Cs2SnBr3ClI2 in Fmm2 by LDA => formation energy per atom -1.52 eV per atom